Q: What does r²SCAN give for B interstitial at the (101) twin boundary in MnP-type NiSi (minimum-energy interstitial configuration, one solute per 1.01 nm²) (remark: not checked against measurements)?
A: The segregation energy from an interstitial site in bulk NiSi (negative if bound) is -2.14 eV.